DFT results

## Cd₅MgTe₆ (010) surface in Cm, #8, 6.9 Å film
r2SCAN+D3(BJ)-ATM results
surface energy: 0.38 J/m2

## MoTa₄ (100) surface in I4/m, #87, 18.2 Å film
EAM (force field) results
surface energy: 2.39 J/m2

## CaYSeS in R3m, (11-20) surface, 7.9 Å film
HSE06 results
remark: doubtful: it includes the strain energy of another functional's geometry
surface energy: 0.99 J/m2

## CoIr₂ (100) surface in C2/m, #12, 9.3 Å film
SOGGA results
remark: doubtful: it includes the strain energy of another functional's geometry
surface energy: 3.55 J/m2